DFT results

Formula, Space group, Case, Functional, Remark, Result
hafnium zirconate (HfZrO4), "Pc, #7", "Mg dopant on a Hf site, M_tot = 1 μ_B at q = +1, M_tot = 0 μ_B at q = 0, metastable state at q = 0", hybrid DFT (HSE06), the same atoms are lower as another defect, donor level (+/0) above Ev 0.81 eV; donor level (+/0) below Ec 4.81 eV
N_S in free-standing monolayer 2H-WS2 under 2% biaxial tensile strain, -, -, rev-vdW-DF2, such values missed their lab check, donor level (+/0) above Ev -0.14 eV; donor level (+/0) below Ec 1.59 eV; ε(+1/0) − E_vac -6.00 eV; acceptor level (0/−) above Ev 0.78 eV; acceptor level (0/−) below Ec 0.67 eV; ε(0/-1) − E_vac -5.09 eV